[DD-RSH-CAM] rutile GeO2 (P42/mnm), Ag on Ge's site (remark: this charge state isn't settled): d_min(Ag–O), q = -2 = 2.07 Å, off-center displacement of Ag (charge state -2) = 0.00 Å
[DFT (r2SCAN)] SnZn₂O₄ (P4₁22, no. 91), silver atom occupying a zinc lattice site, site 4a, first coordination shell 6 × O, average site–O distance 2.13 Å (remark: this charge state isn't settled): d_min(Ag–O), q = +2 = 2.05 Å, off-center displacement of Ag (charge state +2) = 0.11 Å, d_min(Ag–O), q = +1 = 2.15 Å, off-center displacement of Ag (charge state +1) = 0.08 Å, d_min(Ag–O), q = 0 = 2.17 Å, off-center displacement of Ag (charge state 0) = 0.05 Å
[hybrid DFT (HSE06)] zircon (ZrSiO₄), silver atom occupying a silicon lattice site: d_min(Ag–O), q = +3 = 1.85 Å, off-center displacement of Ag (charge state +3) = 1.19 Å, d_min(Ag–O), q = +2 = 1.86 Å, off-center displacement of Ag (charge state +2) = 1.11 Å, d_min(Ag–O), q = +1 = 1.87 Å, off-center displacement of Ag (charge state +1) = 1.03 Å
[hybrid DFT (HSE06)] Aurivillius-phase Ta₂Bi₂SrO₉ (Cmc2₁, no. 36), silver atom occupying a bismuth lattice site: d_min(Ag–O), q = +3 = 1.94 Å, off-center displacement of Ag (charge state +3) = 0.88 Å, d_min(Ag–O), q = +2 = 1.98 Å, off-center displacement of Ag (charge state +2) = 0.74 Å, d_min(Ag–O), q = 0 = 1.96 Å, off-center displacement of Ag (charge state 0) = 1.08 Å